Simulation summary

compound  space group  system  method  remark  result
zinc-blende GaP  F-43m  Sb on Ga's site, net spin 1 μB at charge +1 and 0 μB at charge 0  DD-r2SCAN  -  mass-weighted displacement ΔQ between the charge states (+1/0) 4.18 amu^½ Å; largest displacement of an atom between the charge states (+1/0) 0.27 Å
amorphous multicomponent oxide with In, Ga and Zn cations in a mole ratio of 2:3:1  -  O atom (bonded to 3 Ga; 3.51 Å from the defect) at interstitial H (charge -1; as a hydroxyl; nearest metals Ga at 2.6 Å, Ga at 2.6 Å, Ga at 2.8 Å, Ga at 3.4 Å and Zn at 3.4 Å)  LAK on r2SCAN geometries  such values missed their lab check; a learned potential made the glass; it may ionize in a larger cell; metals trap two of the electrons, and in HSE06 such forms are almost never as stable as charge +1  quadrupole coupling C_Q of ¹⁷O 3.26 MHz
amorphous multicomponent oxide with In, Ga and Zn cations in a mole ratio of 1:1:4  -  Zn atom (bonded to 4 O at 1.90 to 2.06 Å), defect-free, quenched sample 5  r2SCAN with semicore states  such values missed their lab check; a learned potential made the glass  quadrupole coupling C_Q of ⁶⁷Zn -22.2 MHz
gallium nitride  -  Ir$_{i}$ center, charge 0, spin 1/2, about Cs symmetry, nucleus: N with 4 Ga at 1.91 to 2.06 Å and 1 Ir at 2.44 Å, 2.44 Å from the atom with the most spin  hybrid DFT (HSE06)  -  net p spin on the atom (in its PAW sphere) 0.031 electrons
germanium  -  Ta$_{Ge}$ center, charge +1, Ta relaxed off the site, like an interstitial beside a vacancy, no free-carrier scattering  PBEsol (partly with r2SCAN force constants) + T-matrix and Boltzmann transport  the same calculation in r2SCAN missed its lab check on dopants that give free carriers; from a small supercell, whose images affect the defect strongly; the host's gap nearly or wholly closes in this functional; the force constants are rough; sensitive to a small gap between the defect's levels  threshold defect concentration (lowering the lattice thermal conductivity at 300 K by 10%) 3.2e+18 cm⁻³; threshold defect concentration (lowering the lattice thermal conductivity at 300 K by 50%) 5.1e+19 cm⁻³
Ga$_{2}$O$_{3}$ in the amorphous state  -  Ga atom (bonded to 5 O at 1.86 to 2.10 Å), defect-free, quenched sample 6  LAK on r2SCAN geometries  such values missed their lab check; a learned potential made the glass  quadrupole coupling C_Q of ⁷¹Ga -17.4 MHz
CH$_{3}$CH(CH$_{3}$)OH* → CH$_{3}$CH(CH$_{2}$)OH* + H* on ethylbenzene-precovered Mo(110) (1.7 molecules/nm²)  -  1.75 nm² cell, PhEt: ethylbenzene  r2SCAN+rVV10//rev-vdW-DF2  the same calculation in rev-vdW-DF2 missed its lab check on clean surfaces' barriers; the search may have missed a lower arrangement of the layer  activation barrier from the adsorbed reactant 0.77 eV
uncovered amorphous InGaZnO$_{4}$ surface  -  one impact of a neutral 25 eV Cl atom, incident along the normal, on a line that passes 0.86 Å from O 2.0 Å below the top and 1.02 Å from Zn 2.0 Å below the top, slab at 0 K, depths below the host's highest atom, negative above it  r2SCAN molecular dynamics  one trajectory, not a mean; a learned potential made the glass  depth of the projectile (at 0.8 fs) -1.71 Å; depth of the projectile (at 6.1 fs) -1.08 Å; depth of the projectile (at 11.5 fs) -0.45 Å; depth of the projectile (at 16.8 fs) 0.18 Å; depth of the projectile (at 22.5 fs) 0.80 Å; depth of the projectile (at 25.6 fs) 1.06 Å
rhombohedral Bi2Se3  R-3m  interstitial Ni  hybrid DFT (HSE06)  -  distance from the Ni atom to its nearest neighbour, Se (charge +2) 2.63 Å; distance from the Ni atom to its nearest neighbour, Se (charge +1) 2.39 Å
gaseous SiF3(NHMe)  -  name: trifluoro(methylamino)silane  G0W0@ωB97X-D3(BJ)//ωB97X-D3(BJ)  not checked against measurements  binding energy of occupied level 10 (counted from the highest, with levels of like energy grouped) 20.1 eV; binding energy of occupied level 11 (counted from the highest, with levels of like energy grouped) 22.9 eV; binding energy of occupied level 12 (counted from the highest, with levels of like energy grouped) 28.4 eV; binding energy of occupied level 13 (counted from the highest, with levels of like energy grouped) 37.6 eV; binding energy of occupied level 14 (counted from the highest, with levels of like energy grouped) 38.4 eV
amorphous In-Ga mixed oxide with a molar In-to-Ga ratio of 1:2  -  O atom (bonded to 3 Ga; 3.24 Å from the defect) at an O vacancy holding one H (charge -1; as H on metal; the missing O was bonded to 3 Ga; nearest metals Ga at 1.9 Å, Ga at 2.1 Å, Ga at 2.4 Å, Ga at 2.7 Å and Ga at 3.4 Å)  LAK on r2SCAN geometries  such values missed their lab check; a learned potential made the glass; it may ionize in a larger cell; metals trap two of the electrons, and in HSE06 such forms are almost never as stable as charge +1  quadrupole coupling C_Q of ¹⁷O 4.88 MHz
HfO$_{2}$/SiO$_{2}$/strained-Si$_{0.5}$Ge$_{0.5}$(001) stack (Si in-plane lattice parameter)  -  Si atom (bonded to 2 Si at 2.35 to 2.41 Å and 1 Ge at 2.40 Å; 0.0 Å from the defect's centre; 0.6 Å into the Si0.5Ge0.5 from the Si0.5Ge0.5/SiO2 interface at the channel's upper face) at a Si dangling bond (backed by two Si and one Ge) (charge 0; spin moment 1 μB; 0.6 Å into the Si0.5Ge0.5 from the Si0.5Ge0.5/SiO2 interface at the channel's upper face) in a stack  hybrid DFT (HSE06)  one small model of the interface; the alloy is an ordered stand-in  intrinsic-atomic-orbital (IAO) charge of Si (ground state) -0.03 e